When the reaction GeCl4 → GeCl3* + Cl* on Ge(100) (2×1) reconstructed surface with every dimer atom capped by one H (in-plane cell area 1.28 nm²) is calculated with ωB97M-V//r2SCAN+rVV10 (remark: not checked against measurements), the reaction energy (from the separated reactants to the adsorbed products) is -0.82 eV.

We ran RPBE + defect scattering theory on iridium on the aluminum site (Ir_Al) in cubic scandium trialuminide in No. 221 (remark: not checked against measurements) and found that its residual resistivity in the dilute limit is 21.3 μΩ cm per at.%.

We ran r2SCAN on an O atom (neighbours Zn at 2.00 Å (which has 4 O), Zn at 2.04 Å (4 O), Zn at 2.05 Å (4 O), In at 2.11 Å (4 O)) in amorphous In-Ga-Zn-O (In:Ga:Zn = 4:2:3) (quenched, defect-free, sample ID 4) (remark: not checked against measurements; a learned potential made the glass) and found that its initial-state O 1s binding-energy shift (relative to its element's mean in the defect-free film) is 0.32 eV.

We ran r2SCAN+rVV10 on a C atom (in C5H5Co; bonded to H, 2 C and Co; one of 5 alike) of the adsorbed product of the step Co(C5H5)(CO)* → Co(C5H5)* + CO* (earlier: CoCp(CO)2 dissociates at its bond to CO) on bare Ru(0001) slab (at a coverage of 0.99/nm²) (remark: not fully relaxed in its magnetic state; may be in another magnetic state; the product may have lower forms) and found that its bond length C-H is 1.08 Å, its shortest bond length C-C is 1.42 Å, its longest bond length C-C is 1.43 Å, its bond length C-Co is 2.08 Å and its height above the adsorbate-free surface's top heavy atom is 3.4 Å.